DFT results

Ruddlesden-Popper Sr<sub>3</sub>Mn<sub>2</sub>O<sub>7</sub> / r2SCAN+U / formation energy -2.65 eV/atom
BaMo0.5Zr0.5(PO4)2 [P-1], random alloy / r2SCAN+U / formation energy -2.94 eV/atom
alpha-Al<sub>4</sub>SiC<sub>4</sub> / DFT-r2SCAN / formation energy -0.19 eV/atom
CaBiCr<sub>2</sub>O<sub>8</sub> [I-4m2] / DFT-r2SCAN / formation energy -2.09 eV/atom
Cr<sub>0.125</sub>Hf<sub>0.875</sub>O<sub>2</sub> [P2<sub>1</sub>/c], random alloy / DFT-r2SCAN / formation energy -3.55 eV/atom
Cu2ZnSi0.25Ge0.75S4 [Pmn21], random alloy / DFT-r2SCAN / formation energy -0.59 eV/atom
BaSrCu3 [P3m1] / r2SCAN+rVV10 / formation energy -0.01 eV/atom
PtTe<sub>2</sub>Se<sub>2</sub> [C2/m] / r2SCAN+rVV10 / formation energy -0.17 eV/atom